DFT results

[HSE06-D3(BJ)//r2SCAN+rVV10] a-Ta2O5 with a surface OH coverage of 4.7 per nm², reaction O-[C4H12NSi]* + Ru(EtCp)2 → O-Ru(EtCp)* + [C4H12NSi]EtCp (Ru(EtCp)2 = bis(ethylcyclopentadienyl)ruthenium) at a full inhibitor layer of bis(dimethylamino)dimethylsilane (bound by SiMe2(NMe2)2 + H* → SiC4H12N* + C2H7N; 3.1 per nm²), in-plane cell area 1.27 nm² (remark: not checked against measurements; from a constrained structure, not a true saddle; one patch of a glass that a learned potential made; the slab has a lower form): ETS − E(separated reactants) = 5.50 eV, transition-state energy relative to the adsorbed state = 6.16 eV
[r2SCAN+rVV10] amorphous Si3N4 surface with 4.3 NH2 nm⁻² and 4.3 NH nm⁻², reaction N-H* + HfCp2Me2 → N-Hf(C5H5)2Me* + CH4 (HfCp2Me2 = bis(cyclopentadienyl)dimethylhafnium) at a full inhibitor layer of butanal (bound by butanal → C4H8O*; 0.9 per nm²), in-plane cell area 1.16 nm² (remark: not checked against measurements; its edge-sharing tetrahedra may be unusually reactive; one patch of a glass that a learned potential made; the slab has a lower form): ETS − E(separated reactants) = 0.05 eV, transition-state energy relative to the adsorbed state = 0.95 eV, transition-state energy difference between the inhibited and uninhibited surfaces (inhibited − uninhibited, each at its best site) = -0.01 eV, E(adsorbed products) − E(separated reactants) = -1.85 eV, overall energy change of reaction from isolated reactants to isolated products = -1.69 eV
[optB88-vdW//r2SCAN+rVV10] bare Cu(111), reaction Zr(NMe2)4 → Zr(NMe2)3* + NMe2* (Zr(NMe2)4 = tetrakis(dimethylamido)zirconium) at a full inhibitor layer of acetic acid (bound by AcOH → C2H3O2* + ½ H2; 6.7 per nm²), 1.48 nm² cell (remark: not checked against measurements; an unconfirmed saddle; the inhibitors move aside, over an unknown barrier): ETS − E(separated reactants) = 0.55 eV, transition-state energy relative to the adsorbed state = 1.33 eV, transition-state energy difference between the inhibited and uninhibited surfaces (inhibited − uninhibited, each at its best site) = 1.63 eV
[optB88-vdW//r2SCAN+rVV10] bare Mo(110), reaction Hf(NMe2)4 → Hf(NMe2)3* + NMe2* (Hf(NMe2)4 = tetrakis(dimethylamido)hafnium) at a full inhibitor layer of ethanol (bound by EtOH → C2H5O* + ½ H2; 5.9 per nm²), 1.54 nm² cell (remark: not checked against measurements): ETS − E(separated reactants) = 2.37 eV, transition-state energy relative to the adsorbed state = 3.24 eV, transition-state energy difference between the inhibited and uninhibited surfaces (inhibited − uninhibited, each at its best site) = 5.12 eV
[rev-vdW-DF2//r2SCAN+rVV10] clean Ru(0001), reaction Ru(chd)(CO)3 → Ru(chd)(CO)2* + CO* (Ru(chd)(CO)3 = tricarbonyl(1,3-cyclohexadiene)ruthenium) at a full inhibitor layer of acetic acid (bound by AcOH → C2H3O2* + ½ H2; 7.6 per nm²), in-plane cell area 1.57 nm² (remark: not checked against measurements; a surface atom is drawn up, over an unknown barrier; the inhibitors move aside, over an unknown barrier; the top may be a constrained point on the way into the layer): ETS − E(separated reactants) = 3.75 eV, transition-state energy difference between the inhibited and uninhibited surfaces (inhibited − uninhibited, each at its best site) = 7.18 eV
[r2SCAN+rVV10] bare W(110), reaction ZrCp(NMe2)3 → C11H22N3Zr* + H* (by C-H scission; ZrCp(NMe2)3 = (cyclopentadienyl)tris(dimethylamido)zirconium), 1.13 nm² cell (remark: this method missed its lab check on barriers; crowded by its periodic images): ETS − E(separated reactants) = -3.52 eV
[RPBE//r2SCAN+rVV10] hydroxylated α-cristobalite SiO2(101) with 4.9 single silanols per nm², reaction O-Hf(C5H5)(NMe2)2* + O3 → O-Hf(NMe2)2(C5H5O3)* (oxidant's insertion; following O-H* + HfCp(NMe2)3 → O-Hf(C5H5)(NMe2)2* + HNMe2; the grafted Hf is bonded to one O of the surface), in-plane supercell area 1.63 nm² (remark: not checked against measurements; a lower path may exist; a spin crossing wasn't calculated; one determinant describes ozone poorly): saddle-point energy relative to the separated reactants = 0.42 eV, Ea,rev = 0.37 eV
[rev-vdW-DF2 on r2SCAN+rVV10 geometries] SiBCN (amorphous, 8 at% H, model formula Si28B24N54C8H10), reaction B-N + H2 → B-H + H-N of one molecule with one B-N bond, lowest-lying among such bonds considered (remark: barely checked against measurements; the glass is a bond-switching model; this glass's gap and easiest reactions may be those of defects; probably about 0.2 eV too low, to judge by coupled cluster on molecules): ETS (vs. free gas + empty glass) = 0.66 eV
[ωB97M-V//r2SCAN+rVV10] a-Al2O3 with a surface OH coverage of 7.2 per nm², reaction O-H* + MoCp2H2 → O-MoH2(C5H5)* + CpH (MoCp2H2 = bis(cyclopentadienyl)dihydridomolybdenum) at a full inhibitor layer of acetic acid (bound by AcOH + OH* → C2H3O2* + H2O; 5.4 per nm²), in-plane cell area 1.11 nm² (remark: not checked against measurements; one patch of a glass that a learned potential made; the reference layer relaxed to a lower form; the slab has a lower form): ETS − E(separated reactants) = 3.81 eV, transition-state energy relative to the adsorbed state = 4.55 eV, transition-state energy difference between the inhibited and uninhibited surfaces (inhibited − uninhibited, each at its best site) = 2.87 eV, E(adsorbed products) − E(separated reactants) = 2.25 eV, overall energy change of reaction from isolated reactants to isolated products = 2.99 eV
[r2SCAN+rVV10] hydrogenated a-SiC containing 42 atom % H (Si40C44H60 supercell), reaction Si-H + HCl → Si-Cl + H2 of one molecule with one Si-H bond, one representative 1.51 Å bond, attacked Si coordinated by 1 H and 3 C, leaving H by 1 Si (remark: barely checked against measurements; the glass is a bond-switching model; probably about 0.2 eV too low, to judge by coupled cluster on molecules): ETS (vs. free gas + empty glass) = 1.62 eV, barrier to reaction from the molecule's energetically most favourable state beside the bond = 1.57 eV
[r2SCAN on r2SCAN+rVV10 geometries] a-SiOₓ (x = 1.75, Si40O70 model), reaction Si-Si + HF → Si-F + H-Si of one molecule with one Si-Si bond, lowest-lying among such bonds considered (remark: barely checked against measurements; the glass is a bond-switching model; probably about 0.2 eV too low, to judge by coupled cluster on molecules; a higher saddle may lie on the way): ETS (vs. free gas + empty glass) = 1.13 eV
[r2SCAN+rVV10] a-WO3 with 4.1 OH/nm² (W native oxide model), reaction O-H* + MoO2Cl2 → O-MoO2Cl* + HCl at a full inhibitor layer of acetic acid (bound by AcOH + OH* → C2H3O2* + H2O; 3.4 per nm²), in-plane cell area 1.46 nm² (remark: not checked against measurements; an unconfirmed saddle; one patch of a glass that a learned potential made): ETS − E(separated reactants) = 0.56 eV, transition-state energy relative to the adsorbed state = 1.49 eV, transition-state energy difference between the inhibited and uninhibited surfaces (inhibited − uninhibited, each at its best site) = 0.85 eV
[r2SCAN+rVV10] amorphous Si36N22C28H54 (SiCN:H, [H] = 39 at.%), reaction Si-N + HF → Si-F + H-N of one molecule with one Si-N bond, for cleavage of one 1.76 Å bond selected for low transition-state energy, the Si under attack bound to 1 H, 1 N and 2 C, the leaving N to 3 Si at 106° and 117° from the bond (remark: barely checked against measurements; the glass is a bond-switching model; probably about 0.2 eV too low, to judge by coupled cluster on molecules; the highest of 2 saddles): ETS (vs. free gas + empty glass) = -0.20 eV, barrier to reaction from the molecule's energetically most favourable state beside the bond = 0.30 eV
[rev-vdW-DF2//r2SCAN+rVV10] amorphous HfO2 with 6.7 OH per nm², reaction O-H* + HfCp(NMe2)3 → O-Hf(C5H5)(NMe2)2* + HNMe2 (HfCp(NMe2)3 = (cyclopentadienyl)tris(dimethylamido)hafnium) at a full inhibitor layer of iodoethane (bound by EtI → C2H5* + I*; 1.7 per nm²), 1.19 nm² cell (remark: not checked against measurements; from a constrained structure, not a true saddle; one patch of a glass that a learned potential made): ETS − E(separated reactants) = -0.09 eV, transition-state energy relative to the adsorbed state = 0.84 eV, transition-state energy difference between the inhibited and uninhibited surfaces (inhibited − uninhibited, each at its best site) = 1.31 eV
[rev-vdW-DF2 on r2SCAN+rVV10 geometries] amorphous ZrSiO4 network, reaction Si-O + H2O → Si-OH + H-O of one molecule with one Si-O bond, local environment of one typical 1.58 Å bond: 4 O around the attacked Si, 1 Si and 1 Zr around the departing O, with a 140° bond angle at the latter (remark: barely checked against measurements; a learned potential made the glass; other bonds change too; probably about 0.2 eV too low, to judge by coupled cluster on molecules; the search is unsure in glasses with a metal; the attacked bond doesn't fully break): ETS (vs. free gas + empty glass) = 1.16 eV
[r2SCAN+rVV10] Si28B6P4O75 glass (a borophosphosilicate with Si, B and P in the atomic proportions 14:3:2), reaction P=O + NH3 → P(NH2)-OH of one molecule with one P=O bond, arithmetic mean across 3 typical bonds (remark: barely checked against measurements; the glass is a bond-switching model; probably about 0.2 eV too low, to judge by coupled cluster on molecules): ETS (vs. free gas + empty glass) = 1.39 eV
[rev-vdW-DF2 on r2SCAN+rVV10 geometries] organosilica glass (SiCOH) with Si:CH3 = 3:1 (model composition Si30C10O55H30), reaction Si-CH3 + HF → Si-F + CH4 of one molecule with one Si-CH3 bond, site selected as typical, Si–C distance 1.83 Å, first shell of 3 O and 1 C for the attacked Si, 3 H and 1 Si for the leaving C, Si–C–neighbor angles 110°, 110°, 112° (remark: barely checked against measurements; the glass is a bond-switching model; probably about 0.2 eV too low, to judge by coupled cluster on molecules): ETS (vs. free gas + empty glass) = 1.41 eV, barrier to reaction from the molecule's energetically most favourable state beside the bond = 1.82 eV
[r2SCAN+rVV10] bare C54 TiSi2(001) surface, reaction Hf(NMe2)4 → Hf(NMe2)3* + NMe2* (Hf(NMe2)4 = tetrakis(dimethylamido)hafnium) at a full inhibitor layer of 3-hexyne (bound by hexyne → C6H9* + H*; 2.6 per nm²), in-plane cell area 1.57 nm² (remark: not checked against measurements; the slab has a lower form): ETS − E(separated reactants) = 1.88 eV, transition-state energy relative to the adsorbed state = 2.56 eV, transition-state energy difference between the inhibited and uninhibited surfaces (inhibited − uninhibited, each at its best site) = 4.70 eV, E(adsorbed products) − E(separated reactants) = 1.56 eV
[optB88-vdW//r2SCAN+rVV10] bare TiN(100) surface, reaction RuO4 → RuO3* + O* at a full inhibitor layer of acetylacetone (enol) (bound by Hacac → C5H7O2* + ½ H2; 3.4 per nm²), in-plane cell area 1.78 nm² (remark: not checked against measurements; from a constrained structure, not a true saddle; the top may be a constrained point on the way into the layer): ETS − E(separated reactants) = -0.53 eV, transition-state energy difference between the inhibited and uninhibited surfaces (inhibited − uninhibited, each at its best site) = 5.54 eV
[r2SCAN+rVV10] amorphous InGaZnO4, reaction Ga-O + H2 → Ga-H + H-O of one molecule with one Ga-O bond, lowest found in a search over such bonds (remark: barely checked against measurements; a learned potential made the glass; probably about 0.2 eV too low, to judge by coupled cluster on molecules; the search is unsure in glasses with a metal; reducing the cations instead may be far more favourable; the attacked bond doesn't fully break): ETS (vs. free gas + empty glass) = 0.99 eV
[r2SCAN+rVV10] a-TiO2 with a surface OH coverage of 4.1 per nm², reaction [C5H13O2Si]* + Ru(tmm)(CO)3 → [C5H13O2Si]Ru(tmm)(CO)2* + CO (Ru(tmm)(CO)3 = tricarbonyl(trimethylenemethane)ruthenium) at a full inhibitor layer of trimethoxy(propyl)silane (bound by Si(nPr)(OMe)3 + H* → SiC5H13O2* + CH4O; 2.0 per nm²), less one molecule per cell,, in-plane cell area 1.46 nm² (remark: not checked against measurements; one patch of a glass that a learned potential made): ETS − E(separated reactants) = 1.34 eV, transition-state energy relative to the adsorbed state = 2.16 eV, E(adsorbed products) − E(separated reactants) = 0.88 eV, overall energy change of reaction from isolated reactants to isolated products = 0.99 eV
[r2SCAN on r2SCAN+rVV10 geometries] a-Si:H with 10 at.% H (H12Si108 model), reaction Si-Si + H2 → Si-H + H-Si of one molecule with one Si-Si bond, scission of a representative 2.33 Å Si–Si bond, attacked end attached to 4 Si, leaving end to 4 Si at 89°, 111° and 134° relative to the scissile bond (remark: barely checked against measurements; a learned potential made the glass; other bonds change too; some cells of the glass have a lower form; probably about 0.2 eV too low, to judge by coupled cluster on molecules): ETS (vs. free gas + empty glass) = 1.86 eV
[r2SCAN on r2SCAN+rVV10 geometries] amorphous AlN network, reaction Al-N + H2 → Al-H + H-N of one molecule with one Al-N bond, one scissile bond of 1.79 Å chosen for a low-energy product, 4 N around the attacked Al, 3 Al around the leaving N at 107° and 136° to the scissile bond (remark: barely checked against measurements; a learned potential made the glass; probably about 0.2 eV too low, to judge by coupled cluster on molecules; the search is unsure in glasses with a metal; the attacked bond doesn't fully break): ETS (vs. free gas + empty glass) = 1.79 eV, barrier to reaction from the molecule's energetically most favourable state beside the bond = 0.45 eV